Calculated properties

compound  symmetry  system  functional  remark  result
trigonal ordered CdS0.75Se0.25  P3m1  -  DFT (PBE)  -  hole effective mass m_h* harmonically averaged over directions 0.312 mₑ
tetragonal ordered AlP0.25As0.75  P-4m2  -  DFT (PBEsol)  -  hole effective mass m_h* harmonically averaged over directions 0.280 mₑ; G_Hill 40.91 GPa; VRH Young's modulus 104.0 GPa; elastic stiffness c11 138.7 GPa; elastic stiffness c12 31.75 GPa
orthorhombic ordered Hf0.25Zr0.25Ti0.5O2  Cmm2  [100] axis strained uniaxially by -1%  MS2  -  hole effective mass m_h* harmonically averaged over directions 2.151 mₑ
rhombohedral ordered AlP0.5As0.5  R3m  -  vdW-DF-cx  -  hole effective mass m_h* harmonically averaged over directions 0.306 mₑ
In6SSe5  -  free-standing 2D crystal  DFT-LDA  doubtful  hole effective mass m_h* harmonically averaged over directions 4.610 mₑ
paraelectric LiO3Ta  -  at 12 GPa  DFT (PBEsol)  -  hole effective mass m_h* harmonically averaged over directions 0.687 mₑ
monoclinic GeN4Sn2  P21/m  [001] axis strained uniaxially by +2%  r2SCAN meta-GGA  doubtful  hole effective mass m_h* harmonically averaged over directions 3.743 mₑ
monoclinic Be3CdTe4  Cm  -  LAK  -  hole effective mass m_h* harmonically averaged over directions 0.396 mₑ
orthorhombic BiO4Ta  Cmc21  [100] axis strained uniaxially by +0.75%  DFT (PBE)  -  hole effective mass m_h* harmonically averaged over directions 1.378 mₑ; E_strain 0.765 meV atom⁻¹; tension-positive uniaxial stress 2.318 GPa
CSi2O6  C222  -  RPBE  doubtful  hole effective mass m_h* harmonically averaged over directions 2.250 mₑ
monoclinic ordered Sn0.2Si0.3Ge0.5  C2  -  GLLB-SC  -  hole effective mass m_h* harmonically averaged over directions 0.112 mₑ
rhombohedral AsLi2O6Ta  R3  -  vdW-DF  doubtful  hole effective mass m_h* harmonically averaged over directions 2.190 mₑ